- low-density a-InGaZnO$_4$ (ρ = 5.53 g/cm³), O atom (bonded to 2 Ga and 1 Zn; 3.34 Å from the defect) at an O vacancy holding two H (charge +2; as one H on metal and a hydroxyl; the missing O was bonded to 1 Ga and 2 Zn; nearest metals Ga at 2.1 Å, Zn at 2.2 Å, Zn at 2.5 Å, Zn at 3.3 Å and Ga at 3.9 Å): LAK on r2SCAN geometries (remark: such values missed their lab check; a learned potential made the glass) quadrupole coupling C_Q of ¹⁷O 4.13 MHz